DFT (PBEsol) predicts that a Cu dopant on a Mn site (CuMn) in YMnCrSi2 (I-4m2) (on 1 of 5 sublattice sites) has a ΔE_sub of 0.13 eV.
vdW-DF-cx predicts that a Na dopant on a Sr site (NaSr) in SrSiO3 (Pm-3m) (on 1 of 8 sublattice sites) has a ΔE_sub of 4.25 eV.
DFT (PBEsol) predicts that the (001) surface of VRh (P2/m) (19.5 Å film) has an E_vac − EF of 4.85 eV.
GAM predicts that a Sn dopant on a P site (SnP) in CdGeP2 chalcopyrite (on 1 of 16 sublattice sites) has a calculated widest gap in the density of states around EF of 0.497 eV and a calculated gap between the highest occupied and lowest unoccupied levels of 0.000 eV. When undoped CdGeP2 (I-42d) is measured, the band gap is 1.8 eV.
MACE-MPA-0 (machine-learned potential) predicts that TaNb3N4O4 (Cm) has a polycrystalline transverse sound velocity of 3.159 km s⁻¹ and a ΘD (elastic) of 439.0 K.
DFT (PBEsol) gives Ag3Br2Cl2 (P-1) a formation energy per atom of -0.43 eV per atom.
r2SCAN meta-GGA gives neutral Mg on the Pd site (MgPd) (site 4 of 4) in MgTi2Pd9 (P4/mmm) (48-site supercell, all Δμ = 0 relative to the elemental phases) a formation energy of -0.58 eV.
MACE-MPA-0 (machine-learned potential) predicts that Hf3Zr2TaN6 (P3m1) has an elastic stiffness c44 of 129.8 GPa and a polycrystalline Poisson's ratio ν (Hill average) of 0.261.
r2SCAN meta-GGA predicts that a (110)-oriented FeZn surface (P4/mmm) (d_slab = 7.1 Å) has a density of states N(E) averaged over approximately EF ± 0.2 eV of 0.633 states/eV per atom, a spin polarization ratio near the Fermi energy of -45.01 % and a maximum local spin moment of 2.945 Bohr magnetons.
r2SCAN meta-GGA predicts that Sn substituting for As in In5N2PAs2 (Cm) (1 in 6) has a density of states N(E) averaged over approximately EF ± 0.4 eV of 0.089 states/eV per atom.
r2SCAN meta-GGA gives a neutral Ga vacancy (next to 2 As and 2 P) in In2Ga3PAs4 (Cm) (30-atom cell) a mean outward NN displacement Δr around the defect of -0.178 angstrom and a max. displacement of host atoms of 0.290 angstrom.
PET-OMat-S (machine-learned potential) gives neutral Mn on the Te site (MnTe) in MnCu3Te4 (P-43m) (32-site supercell, all Δμ = 0 relative to the elemental phases) a formation energy of 2.58 eV.
r2SCAN meta-GGA gives a (001)-oriented MgPb6S7 surface (C2/m) (d_slab = 9.1 Å) an electron affinity of 3.17 eV.
MACE-MPA-0 (machine-learned potential) gives the neutral Zr vacancy (VZr) in HfZrC (P3m1) (27-site supercell, all Δμ = 0 relative to the elemental phases) a formation energy of 4.26 eV.
WC predicts that Zr5Zn2Sn (Fmmm) has a density of states N(E) averaged over approximately EF ± 0.4 eV of 1.337 states/eV per atom.
PET-OMat-S (machine-learned potential) gives PtCo3Ge4 (Pm) a compression modulus of 150 GPa.